Simulation summary

compound & symmetry & theory & remark & magnetic moment [μB per atom] \\
\hline
KV3O7 & C2/m & r2SCAN+U & the magnetic order is undecided & 0.18 \\
BABF (BaAl(BO₃)F₂) & P6₃/m & r2SCAN+rVV10 & - & 0.00 \\
Ti₃GeC₂ & P6₃/mmc & DFT-r2SCAN & - & 0.00 \\
LaIr₂O₆ & P3̄1m & DFT-r2SCAN & - & 0.00 \\
In₂SnSe & I4̄2d & r2SCAN+rVV10 & - & 0.00 \\
La2Pd3P4 & P-4m2 & DFT-r2SCAN & - & 0.00 \\
manganese telluride (MnTe) & F4̄3m & r2SCAN+rVV10 & - & 0.00 \\
Tl₂Sr₂O₅ & Ima2 & DFT-r2SCAN & - & 0.00 \\
IrSbTe & P213 & HSE06+D3 & - & 0.00 \\
LiPbCl₃ & Pnma & DFT-r2SCAN & - & 0.00 \\
Ba₃Sr₄O₇ & Immm & DFT-HSE06 & - & 0.00 \\
rock-salt lanthanum antimonide & Fm3̄m & r2SCAN+rVV10 & - & 0.00 \\
manganese tungstate (MnWO₄) & P2/c & DFT-r2SCAN & - & 0.00 \\
SrV₄O₈ & C2/m & r2SCAN+U & the magnetic order is undecided & 0.46 \\
FeAl₆ & Cmcm & OFR2 & - & 0.00 \\
Co2Al & P4/mmm & DFT-r2SCAN & - & 0.83 \\